Simulation summary

According to r2SCAN ΔSCF, aluminum at the zirconium position paired with chlorine at the oxygen position in monoclinic zirconium oxide in No. 14 (charge 0, on the O site with 3 Zr at 2.05 to 2.16 Å, atom: Cl with 1 Al at 2.30 Å, 2 Zr at 2.50 to 2.53 Å and 7 O at 2.71 to 2.96 Å, part of the defect) (remark: such values missed their lab check, which had only other elements) has a core-level Cl 2p binding-energy shift (relative to Cl on O's site at charge +1) of -0.38 eV, an initial-state part of the Cl 2p shift (relative to Cl on O's site at charge +1) of -0.47 eV and a final-state (screening) part of the Cl 2p shift (relative to Cl on O's site at charge +1) of 0.09 eV.
According to transition-state theory with Eckart tunneling on ωB97M-V//ωB97X-D3(BJ), the gas-phase protolysis SnCl4 + (CH3)3CNH2 → Sn((CH3)3CNH)Cl3 + HCl (remark: this method missed its lab check on rates) has a log10 of the reaction probability per collision (100 °C, high-pressure limit) of -10.8, a log10 of the reaction probability per collision (200 °C, high-pressure limit) of -9.7, a log10 of the reaction probability per collision (300 °C, high-pressure limit) of -9.0 and a log10 of the reaction probability per collision (400 °C, high-pressure limit) of -8.5.
At the LAK on r2SCAN geometries level, an In atom (bonded to 6 O; 2.97 Å from the defect) at an O vacancy (charge +2; the missing O was bonded to 4 In; nearest metals In at 2.0 Å, In at 2.5 Å, In at 2.9 Å, In at 3.0 Å and Zn at 3.2 Å) in In-Zn-O in the amorphous phase (In:Zn at. ratio 5:1) (remark: such values missed their lab check, which had only other elements; a learned potential made the glass; includes a lasting rearrangement of the glass) shows a quadrupole coupling C_Q of ¹¹⁵In of -282 MHz.
At the HSE06 ΔSCF on r2SCAN+rVV10 geometries level, a C atom (in CH3O3Zn; bonded to 3 H and O) of the adsorbed product of the step O-ZnMe* + O3 → O-Zn(OOOMe)* (earlier: ZnMe2 binds at O-H and loses Me as CH4) on α-cristobalite SiO2(101) with 4.9 single silanols per nm² (coverage 0.61 per nm²) (remark: not checked against measurements; the product may have lower forms) shows a core-level C 1s binding-energy shift (relative to C bonded to 3 H and Zn in gaseous ZnMe2) of 3.00 eV.
At the optB86b-vdW on r2SCAN geometries level, niobium at the tungsten position in tungsten semicarbide in No. 162 (rich limits set by the pure elements or spontaneous vacancies, ignoring other compounds) (remark: not checked against measurements) shows a solution energy (W-rich, Nb from bulk Nb) of -1.03 eV and a solution energy (C-rich, Nb from bulk Nb) of -1.11 eV.
At the r2SCAN on HSE06 geometries level, sulfur at the nitrogen position paired with an aluminum-site vacancy in aluminium nitride (charge +1, spin 3/2, about Cs symmetry, nucleus: Al with 4 N at 1.88 to 1.90 Å, 1.88 Å from the atom with the most spin) (remark: the ground state is unsure) shows a quadrupole coupling eQVzz/h of ²⁷Al of 3.44 MHz and a net spin on the atom (in its Voronoi cell) of -0.005 electrons.
At the LDA level, carbon-doped polar orthorhombic HfO2 (space group Pca2_1), C on 3.12% of anion sites, compensating V_O on 3.12% of O sites (stress-free, Hf32C2O60 cell) shows a mean static permittivity (at fixed strain) of 22.9, a static permittivity along the long axis a (at fixed strain) of 20.0, a static permittivity along b (at fixed strain) of 25.1 and a static permittivity along the polar axis c (at fixed strain) of 23.6.
According to HSE06 ΔSCF, an O atom (bonded to 2 Ge at 1.74 to 1.77 Å with an angle of 128°; 3.2 Å from the defect's centre; 0.6 Å into the amorphous GeO2 from the interface) at a Ge dangling bond (backed by three Ge) with added F (charge 0; 0.7 Å into the Ge from the interface) in a stack of nitrided GeO2 on Ge(001) (remark: atoms' shifts narrowly missed their lab check; one small model of the interface) has a core-level O 1s binding-energy shift (relative to the mean line inside the amorphous GeO2 without the defect) of -0.98 eV.
At the r2SCAN+rVV10 level, w-GaN:Gd with Gd at 33.3% of cation sites ((0001) film at +1% biaxial strain, one quasi-random Ga32Gd16N48 cell, uniform polarization reversal through the layered hexagonal structure) (remark: this method missed its lab check; real films switch at far lower fields) shows an intrinsic coercive field from the path's steepest slope (forward) of 28.0 MV/cm and an intrinsic coercive field from the path's steepest slope (backward) of 28.5 MV/cm.
According to transition-state theory on rev-vdW-DF2//r2SCAN+rVV10, the etch step (*Si)SiCl3 + Br(g) → *Si• + SiBrCl3(g) (Br• breaking the last Si-Si back bond; once the site has reacted with 2 Cl2) on Si(100)-(2×1):Cl with one Cl on each dimer atom (1.18 nm² cell) (remark: r2SCAN+rVV10 missed its lab check on barriers; a lower path may exist; includes the strain of a crowded layer; semilocal DFT tends to lower or remove radicals' barriers; without the halogen atom's spin-orbit coupling) has a log10 of the rate of crossing the barrier in s⁻¹ (from the gas at 1 Torr, per free site, 25 °C) of 2.5, a log10 of the rate of crossing the barrier in s⁻¹ (from the gas at 1 Torr, per free site, 250 °C) of 3.2 and a log10 of the rate of crossing the barrier in s⁻¹ (from the gas at 1 Torr, per free site, 600 °C) of 3.7.
At the PBE0-D3(BJ)//ωB97X-D3(BJ) level, the gas-phase dissociative ionization e⁻ + Ga(NH2)(NHtBu)2 → Ga(NHtBu)2⁺ + NH2 + 2 e⁻ (remark: not checked against measurements) shows a thermochemical threshold energy at 0 K of 9.42 eV.
According to PBEsol in Quantum ESPRESSO on r2SCAN+rVV10 geometries, a P4mm BaTiO3(001) ferroelectric capacitor with VO2-terminated SrVO3(001) top and bottom electrodes in short circuit (17 cation planes thick, ending in BaO, cubic perovskite SrVO3 strained to fit the film, abrupt single-domain model) (remark: not checked against measurements; carriers spilled into the film in r2SCAN+rVV10, so barriers and fields reflect a pinned band edge, not the interface) has an out-of-plane electric field in the film (negative if it opposes the polarization) of -1.7 MV/cm.
According to PBEsol on rescaled r2SCAN geometries, the V_Ir–Cl complex in iridium dioxide in No. 136 (Cl next to 4 O, including the vacancy's formation, Cl taken from Cl2 gas, removed Ir referred to the pure element) (remark: not checked against measurements) has a solution energy (without zero-point energy) of 4.99 eV and a solution energy (with zero-point energy from r2SCAN) of 5.02 eV.
At the r2SCAN level, a carbon-site vacancy paired with hydrogen at an interstitial site in 3C-carborundum in No. 216 (3C polytype, charge +1, Cs but nearly C2v symmetry, local vibrational mode: the highest of 2, mainly a stretch of Si-H) shows a share of the mode's kinetic energy (on the defect's H) of 0.94 and an angle of the motion from a ⟨110⟩ direction (for the defect's H) of 10 degrees.
At the rev-vdW-DF2 level, the reaction Co(CH2CHCH2)* → Co(CH2CHCH)* + H* on Co/Si-terminated CoSi2(110) (remark: this method missed its lab check; the surface itself rearranges) shows an activation barrier from the adsorbed reactant of 0.71 eV.
According to r2SCAN, As on Ga's site next to C on As's site in zinc-blende GaAs in F-43m (charge 0, C3v symmetry, local vibrational mode: the 2nd highest of 2) has a share of the mode's kinetic energy (on the defect's C) of 0.94 and an angle of the motion from a ⟨111⟩ direction (for the defect's C) of 0 degrees.
According to HSE06, a Si dangling bond (backed by one Ge, one O and one Si) with Sb in place of the Si near the interface of HfO2/SiO2 on Si0.5Ge0.5(001) strained to Si (0.6 Å into the Si0.5Ge0.5 from interface 1, the upper (001) face of Si0.5Ge0.5 against SiO2) (remark: one site in one model) has a net spin moment (charge state 0) of 0.00 μB, a length of the Sb atom's shortest bond, to O (charge state 0) of 2.018 Å and an intrinsic atomic orbital (IAO) charge of the Sb atom (charge state 0) of 0.62 e.
According to rev-vdW-DF2, the Zn_6 cluster on a 1T-HfS2 monolayer (unreacted with the surface) (remark: the same calculation in r2SCAN+rVV10 missed its lab check; a larger cell may hold a lower, longer shape) has an energy of the heaped or upright form less the flat-lying form of 0.46 eV.
According to r2SCAN+rVV10, HfO2 + 6.25 at.% In (cation basis), orthorhombic Pbca, antipolar, with 1.56% of O sites empty to balance the dopant charge (clamped to the polar phase's (111) plane at +2% biaxial strain, in its own lowest orientation, one quasi-random Hf30In2O63 cell) has a volume per cation site of 33.84 Å³ and a mean in-plane stress (positive if tensile) of 7.6 GPa.
According to rev-vdW-DF2, the reaction Si3H8* + F* → SiH3SiH2SiH2* + HF* on Mo/Si-terminated tetragonal MoSi2(110) has a Si-H distance in the transition state (breaking bond) of 1.95 Å, a H-F distance in the transition state (forming bond) of 1.28 Å, a magnitude of the transition state's imaginary frequency (rigid slab) of 1138 cm-1, a net Bader charge on the adsorbate in the transition state of -1.04 e and a zero-point correction to the forward barrier of -0.11 eV.
At the r2SCAN+rVV10//rev-vdW-DF2 level, Al(C2H5)3 adsorbed on Al/Co-terminated CoAl(110) precovered with 2.2 PF3 per nm² (0.91 nm² cell) (remark: the same calculation in rev-vdW-DF2 missed its lab check on clean surfaces; an adsorbed state may be short-lived; it may split as it lands; the slab's lower magnetic state isn't used) shows an adsorption energy (negative if bound) of -1.52 eV and a change in adsorption energy from the clean surface (positive if weaker) of 0.37 eV.
According to transition-state theory on r2SCAN+rVV10, the reaction As-Se + HF → As-F + H-Se of one molecule with one As-Se bond in vitreous As2Se3 (at one 2.4 Å bond picked as typical, with the attacked As bonded to 3 Se, and the leaving Se to 2 As at an angle of 100° to the bond) (remark: not checked against measurements; a learned potential made the glass; may be several orders of magnitude too high; the highest of 2 saddles; no tunnelling or back reaction) has a log10 of the rate constant in s⁻¹ (once the molecule is beside the bond, 25 °C) of -11.3 and a log10 of the rate per bond in s⁻¹ (in equilibrium with the gas at 1 bar, 25 °C) of -11.7.
According to r2SCAN, aluminum at the gallium position paired with silicon at the gallium position in gallium(III) nitride (charge +1, Cs symmetry, local vibrational mode: the 6th highest of 9 found about its light atoms, in a phonon gap) (remark: its lab check passed, but had no case like this; further local modes may be missing) has an isotope shift of the harmonic wavenumber (³⁰Si in place of ²⁸Si at the defect's Si) of -2.9 cm-1.
According to PBEsol at r2SCAN's lattice, nitrogen at the oxygen position in cubic yttrium(III) oxide in No. 206 (charge +4, C1 symmetry, local vibrational mode: the 3rd highest of 3, mostly of atoms other than the defect's N) (remark: its lab check passed, but had no case like this) has a harmonic wavenumber of 680 cm-1.